- hexagonal Sc₃PtZn₃Si₂ [P-62m, No. 189]: r2SCAN meta-GGA absorption of a small sphere in water (400 to 700 nm) 13 μm²/μm³, absorption of a small sphere in water (700 to 1350 nm) 5.6 μm²/μm³